tetragonal AgFe2GaTe4 (I-42m, no. 121) | UppASD on a fit to orders in HSE06 (remark: near the ordering temperature) | frequency at the top of the magnon spectrum at 300 K 8.1 THz